## Zr-Ti-Zn compound ZrTiZn in I4mm
DFT (r2SCAN) results
density of states within about 0.2 eV of the Fermi level: 0.936 states/eV per atom
mean Fermi velocity: 2.950 10⁵ m/s

## BaAl4Ge2Si in P4/mmm
HSE03 results
density of states within about 0.2 eV of the Fermi level: 0.367 states/eV per atom

## NaCl-type ScS, under uniaxial strain of -1.5% in the [001] direction
M06-SX results
density of states within about 0.2 eV of the Fermi level: 0.371 states/eV per atom
mean Fermi velocity: 10.63 10⁵ m/s
energy relative to the unstrained cell: 4.704 meV/atom
uniaxial stress, positive in tension: -4.721 GPa

## manganese iron boride (MnFeB2) in Amm2, +3% isotropic strain within the (001) plane
hybrid DFT (HSE06) results
density of states within about 0.2 eV of the Fermi level: 0.250 states/eV per atom
spin polarisation near the Fermi level: -11.95 %
largest spin moment on one atom: 3.204 μB
energy relative to the unstrained cell: 20.87 meV/atom
mean in-plane stress, positive in tension: 11.74 GPa

## TaWAl in Fmm2
vdW-DF results
density of states within about 0.2 eV of the Fermi level: 0.431 states/eV per atom

## Hf4GaPC2 in P-6m2
TM results
density of states within about 0.2 eV of the Fermi level: 0.365 states/eV per atom

## Zr-Ti-Au compound Zr2TiAu in P4/mmm, +0.8% isotropic strain within the (100) plane
optB86b-vdW results
density of states within about 0.2 eV of the Fermi level: 0.890 states/eV per atom

## titanium tantalum antimonide (TiTa2Sb) in Ama2
DFT (PBEsol) results
remark: doubtful: the average over energy may be far from the value at the Fermi level itself, and can even change the other way
density of states within about 0.2 eV of the Fermi level: 1.054 states/eV per atom

## Ag-Cu-Zn compound AgCu2Zn4 in I4/mmm
DFT (LDA) results
density of states within about 0.2 eV of the Fermi level: 0.218 states/eV per atom

## barium magnesium gallium silicide (BaMg4Ga2Si) in P4/mmm
r2SCAN+rVV10 results
density of states within about 0.2 eV of the Fermi level: 0.325 states/eV per atom

## Ti2Pt2Au2InAl in P-4m2
vdW-DF2 results
density of states within about 0.2 eV of the Fermi level: 0.659 states/eV per atom

## Ni-Ag-In compound Ni2AgIn3 in Cmmm
HISS results
density of states within about 0.2 eV of the Fermi level: 0.332 states/eV per atom

## TiAl3-type VPt3, under biaxial strain of +3% in the (100) plane, other dimensions fixed
DFT (LDA) results
density of states within about 0.2 eV of the Fermi level: 1.023 states/eV per atom
mean Fermi velocity: 2.892 10⁵ m/s
spin polarisation near the Fermi level: 24.20 %
largest spin moment on one atom: 0.523 μB
experimental value: unstrained VPt3 (phase not stated): ordered moment 1 μB (for V, 1.7 K, atomically ordered)

## hafnium cobalt platinum germanide (Hf2CoPtGe2) in P3m1
DFT (LDA) results
density of states within about 0.2 eV of the Fermi level: 0.485 states/eV per atom

## Sr-Zn-Ga-Al compound Sr2ZnGa3Al4 in P-4m2
DFT (r2SCAN) results
density of states within about 0.2 eV of the Fermi level: 0.176 states/eV per atom

## Na-Mg-La-Ag compound NaMgLaAg in F-43m, keeping the CaMgLaAg lattice
OFR2 results
density of states within about 0.2 eV of the Fermi level: 0.975 states/eV per atom
mean Fermi velocity: 3.247 10⁵ m/s